[r2SCAN] vanadium mononitride (VN) (P-6m2), vacancy-mediated K diffusion, on the V sublattice, in a pair with one V vacancy (remark: a structure wasn't relaxed in its final electronic state): Bader charge of K in the lowest-energy configuration = 0.62 e, K magnetic moment in the lowest-energy configuration = 0.1 μB, defect relaxation volume in the ground state = 10.3 Å³, minimum K-N distance in the ground state = 2.21 Å, minimum K-V distance in the ground state = 2.82 Å
[r2SCAN+rVV10] one K atom on free-standing monolayer 1H-MoS2 with O substituting both S atoms of one column, at its adsorption site: atoms-in-molecules (AIM) charge on K = 0.92 e, shortest K–O interatomic distance = 2.49 Å